DFT results

With WC, we obtain for the magnesium nickel oxide MgNi<sub>3</sub>O<sub>4</sub> [R-3m, No. 166] (biaxially strained by +2.4% in the (11-20) plane) a theoretical band gap E<sub>g</sub> of 0.7 eV.
Calculations on Mo<sub>3</sub>Ru<sub>6</sub>Co intermetallic [P3m1, No. 156] ((0001) in-plane biaxial strain of -2.25%, no out-of-plane cell relaxation) with PET-OMat-S (machine-learned potential) yield an E<sub>strained</sub> − E<sub>unstrained</sub> of 28.49 meV/atom and an average in-plane stress (tensile positive) of -15.38 GPa.